DFT results

ordered W₀.₅Mo₀.₅SSe in Pm, +1% isotropic strain within the (001) plane by PBE+D3(BJ) => volume 18.9 Å3/atom
ordered WSe₀.₂₅S₁.₇₅ in R3m, +1% biaxial strain in (0001), no Poisson relaxation by PBE+D3(BJ) => E(ε) − E(0) 3.224 meV atom⁻¹, half-trace of the in-plane stress tensor (compression negative) 2.858 GPa
Cs₂TlBiBr₆ in P4/mmm, ordering with P4/mmm symmetry, 67% of pairs unlike by DFT (PBE) => ΔE relative to the Fm3̄m configuration 40.79 meV atom⁻¹
sodium thioarsenate (Na₃AsS₄) in I4̄3m, in the unit cell of Na₃SbS₄ by DFT (PBE) => calculated direct band gap 1.354 eV